First-principles data

We ran r2SCAN+rVV10 with HSE06 band edges on Pca21 ZrO2(110) on P21/c As2Se3(010) and found that its VBM of ZrO₂ relative to As₂Se₃ is -1.80 eV and its CBM of ZrO₂ relative to As₂Se₃ is 1.73 eV. When Sc₂Te₃(001)/RbGeI₃(110) is calculated with r2SCAN+rVV10 with HSE06 band edges, the VBM of Sc₂Te₃ relative to RbGeI₃ is 0.80 eV and the CBM of Sc₂Te₃ relative to RbGeI₃ is 0.77 eV. When AlNbO₄(110) covered by SrBi₂O₄(100) is calculated with r2SCAN+rVV10, the W_sep is 0.88 J/m², the smallest cross-interface atomic separation is 1.96 Å and the interface dipole potential is -2.45 eV. We ran r2SCAN+rVV10 on the Cu(111)/rutile-structured SiO₂(110) interface (remark: this method failed a lab check: a work of adhesion's change between two substrates) and found that its W_sep is 0.74 J/m², its work of adhesion (limited to the metal's work of cohesion) is 0.74 J/m² and its contact angle (CA) is 127 deg. Experimentally, Cu on SiO2 has a work of adhesion of 0.5 J/m² (1423 K, liquid metal, contact angle). We ran r2SCAN+rVV10 on MgF₂(101) covered by tetragonal GeO₂(100) and found that its W_sep is 1.70 J/m², its smallest cross-interface atomic separation is 2.00 Å and its interface dipole potential is 1.43 eV. When Ag(111) covered by La₂Hf₂O₇(110) is calculated with r2SCAN+rVV10 (remark: an idealized interface; this method failed its lab check), the inverse interface capacitance 1/C_i (ions frozen) is 6.1 m²/F and the extra SiO₂-equivalent thickness with electronic screening only is 2.1 Å. When amorphous SiO2/largely crystalline HfO2 with an oxide layer of 75% Ge and 25% Pm is calculated with r2SCAN with HSE06's opening (remark: a learned potential made the glass; 4f levels left out), the theoretical slab band gap is 4.765 eV. When AlAu on amorphous HfO2 is calculated with r2SCAN (remark: a learned potential made the glass; this method failed a lab check: effective work function on HfO₂), the eWF is 3.586 eV. When amorphous Al₂O₃ with a crystalline Pt₃W overlayer is calculated with r2SCAN with HSE06 band edges (remark: a learned potential made the glass; doubtful), the barrier height Φ_Bp is 3.294 eV. We ran HSE06 with spin–orbit coupling on the Mg₀.₆₂₅Hg₀.₃₇₅Se/Mg₀.₅Hg₀.₅Se heterojunction (substrate: GaSb(001)) and found that its CBM of Mg0.5Hg0.5Se relative to Mg0.625Hg0.375Se is -0.210 eV, its VBM of Mg0.625Hg0.375Se relative to Mg0.5Hg0.5Se is -0.088 eV, its theoretical E_g(Mg0.625Hg0.375Se) is 1.657 eV and its theoretical E_g(Mg0.5Hg0.5Se) is 1.359 eV. When Si0.5Ge0.5/Si on Si0.5Ge0.5(001) is calculated with HSE06 with spin–orbit coupling, the CBM of Si relative to Si₀.₅Ge₀.₅ is -0.440 eV, the VBM of Si₀.₅Ge₀.₅ relative to Si is 0.264 eV, the theoretical E_g(Si₀.₅Ge₀.₅) is 0.968 eV and the theoretical E_g(Si) is 0.793 eV. Measurements on the interface of Si with Si0.5Ge0.5 find a conduction band offset of 185 meV (Si0.5Ge0.5's edge is the higher, film, 298 K, strain-symmetrized superlattice, I-V transport) and a valence band offset of 360 meV, or 0.36 eV (Si0.5Ge0.5's edge is the higher, film, strained, on unstrained Si (y = 0), error 60 meV, in situ x-ray photoemission). We ran r2SCAN with HSE06 band edges on a film of Zr₂Cu on AlGaN₂(10-10) (remark: this method failed its lab check) and found that its barrier height Φ_Bn is 1.13 eV and its barrier height Φ_Bp is 3.05 eV.